Simulation summary

Formula  Symmetry  Case  Functional  Result
SrAgIn2(11-20)  R-3m  7.0 Å thick  LDA  work function Φ 3.83 eV
Ti4TaNb3C8  C2/m  -  PBEsol  average DOS within approximately ±0.4 eV of the Fermi level 0.306 states/eV per atom
YbAu2Si2(100)  I4/mmm  8.5 Å thick  r2SCAN  work function Φ 4.30 eV
HfZr3Bi4  Pmmn  neutral Zr_Hf, 32-atom host supercell  HSE06  average DOS within approximately ±0.4 eV of the Fermi level 0.480 states/eV per atom